Calculated properties

## unsaturated bond on a Si atom bonded to three O atoms, close to the interface of SiO2 on Si(001), 3.1 Å into the amorphous SiO2 from interface 1, total charge 0, reaction: Si• + H2O → Si-OH + H
r2SCAN + transition-state theory with a kT/h prefactor results
remark: one path at one site in one model; the bonds that change differ from those named; the released atom ends up bonded, not free; not checked against measurements
common logarithm of the zero-point-corrected back-reaction rate in s⁻¹ at 125 °C: -4.9
common logarithm of the zero-point-corrected back-reaction rate in s⁻¹ at 400 °C: 2.6